According to r2SCAN, Be2B2O5 in Aea2 has a net moment of 0.00 μB per atom.
At the r2SCAN level, LuScBe2Ga2 in P3m1 shows a net moment of 0.00 μB per atom.